Computed values

AlBNP (P3m1) | r2SCAN+rVV10 (remark: doubtful: it includes the strain energy of another functional's geometry) | ΔE_f -0.40 eV/atom
AlGaIn2S6 (R3) | SevenNet-0 (machine-learned potential) | ΔE_f -0.62 eV/atom
MoLiCsO4 (Cm) | PBE | ΔE_f -2.13 eV/atom
Cu3Ba2ScO7 (Pmmm) | PBEsol | ΔE_f -1.88 eV/atom
NbZrCaKO6 (F-43m) | MACE-MPA-0 (machine-learned potential) | ΔE_f -2.93 eV/atom
PbZnO2 (R-3m) | LDA | ΔE_f -1.19 eV/atom
NbTiSr2O6 (P4/mmm) | MS2 (remark: doubtful: it includes the strain energy of another functional's geometry) | ΔE_f -3.13 eV/atom
RuO2 (I4_1/amd) | PBE (remark: doubtful: it includes the strain energy of another functional's geometry) | ΔE_f -0.81 eV/atom [expt.: RuO2 (tetragonal, P42/mnm): formation enthalpy = -305 kJ/mol (298 K)]